At the MACE-MPA-0 (machine-learned potential) level, CuSc$_{2}$InN (space group P4/mmm) shows a minimum optical phonon frequency ω$_{min}$ at the Γ point (imaginary modes negative) of 19.07 1/cm.
At the r²SCAN level, Ga2Al3P2As3 (space group R3m) shows a minimum optical phonon frequency ω$_{min}$ at the Γ point (imaginary modes negative) of 53.93 1/cm, an average lattice thermal conductivity at 300 K of 38.41 W/mK, a κ$_{L}$ perpendicular to c at 300 K of 45.97 W/mK and an average κ$_{L}$ at 300 K (isotopically pure) of 39.03 W/mK.
At the HSE06 level, Zr$_{2}$Co (space group I4/mcm) shows a minimum optical phonon frequency ω$_{min}$ at the Γ point (imaginary modes negative) of 94.09 1/cm.
According to PET-OMat-S (machine-learned potential), B$_{4}$PAs$_{2}$Sb (space group Pmm2) has a minimum optical phonon frequency ω$_{min}$ at the Γ point (imaginary modes negative) of 120.3 1/cm, an average lattice thermal conductivity at 300 K of 180.7 W/mK and an average κ$_{L}$ at 300 K (isotopically pure) of 208.2 W/mK.